DFT results

Task: estimate the PW91 result for ordered Ga<sub>0.25</sub>Al<sub>0.75</sub>Se (I-42m, #121).
Answer: density of states within about 0.2 eV of the Fermi energy 0.087 states/eV per atom

Q: What does DFT-PBE give for a sheet of NiO?
A: The density of states within about 0.4 eV of the Fermi energy is 0.854 states/eV per atom, the spin polarisation in the vicinity of the Fermi level is -46.35 %, the average in-plane Young's modulus Y<sub>2D</sub> is 89.92 N/m and the maximum spin magnetic moment on a single atom is 0.920 μB.

Q: What does PBEsol+D3(BJ) give for AlBN<sub>2</sub> (P3m1, #156) (under uniaxial strain of -3% in the [11-20] direction, other dimensions fixed)?
A: The calculated direct band gap is 5.061 eV.

Task: estimate the vdW-DF-cx result for Co<sub>3</sub>Fe<sub>2</sub>Ni<sub>3</sub> (P-4m2, #115).
Answer: density of states within about 0.2 eV of the Fermi energy 0.755 states/eV per atom, spin polarisation in the vicinity of the Fermi level -53.36 % and maximum spin magnetic moment on a single atom 2.666 μB

Q: What does DFT (LDA) give for Al<sub>4</sub>CoIr (P4/mmm, #123)?
A: The volume is 15 Å³ per atom.

Q: What does WC give for H<sub>3</sub>Li<sub>2</sub>Na (P-3m1, #164) (+2% axial strain in the [11-20] direction)?
A: The calculated band-gap energy is 3.6 eV.

Task: estimate the PET-OMAD-S (machine-learned potential) result for ordered AlSb<sub>0.75</sub>As<sub>0.25</sub> (Amm2, #38).
Answer: formation energy from the elements -0.2 eV per atom

Q: What does DFT-PBEsol give for Ag<sub>3</sub>NbS<sub>2</sub>Te<sub>2</sub> (Cmm2, #35)?
A: The formation energy from the elements is -0.2 eV per atom.

Q: What does DFT-PBE give for Co<sub>7</sub>Ge<sub>6</sub>Hf<sub>4</sub> (Im-3m, #229) (biaxially strained by +0.75% in the (110) plane) (remark: doubtful)?
A: The lattice strain Δd/d<sub>0</sub> of the (110) planes is -0.461 %.

Q: What does DFT-PBEsol give for CuMn4O8 (R-3m) (on the lattice of LiMn4O8)?
A: The average nearest-neighbour interatomic distance is 1.924 angstrom and the Cu-site bond length averaged over the 6 nearest neighbours is 2.160 angstrom.

Q: What does CHGNet 0.3.0 (machine-learned potential) give for AlFeLa<sub>2</sub>O<sub>6</sub> (P4/mmm, #123) (pressurized to 4 GPa)?
A: The volume is 11 Å³ per atom.

Task: estimate the MACE-MPA-0+D3(BJ) (machine-learned potential) result for O<sub>7</sub>Sc<sub>2</sub>SiSn (Cm, #8).
Answer: G<sub>Hill</sub> 46.86 GPa, VRH Young's modulus 124.1 GPa, VRH Poisson's ratio 0.325, v<sub>L</sub> (polycrystal) 6.673 km/s, transverse wave speed c<sub>T</sub> in a polycrystalline solid 3.402 km/s and θ<sub>D</sub> from elastic constants 482.6 K